Simulation summary

dehydrated amorphous SiO₂ surface exposing strained silicon atoms and bearing 1.4 free OH groups per square nanometer, Si atom (in HI2Si; bonded to H and 2 I, and to O of the surface) of reacted SiH2I2 (split into HI2Si (on O) and H (on Si)), adsorbed at a surface density of 0.69 × 10¹⁴ per cm² / r²SCAN on r²SCAN+rVV10 geometries (remark: one small patch, and a learned potential made the glass; the surface is metastable, as it has a lower form; other products may be lower) / ground-state q_Bader(Si): 2.55 e / Bader charge on core-ionised Si, counting the hole's positive charge: 1.52 e / Bader electron gain ΔN of the adsorbate in response to core ionization (overestimates the transferred charge): 0.23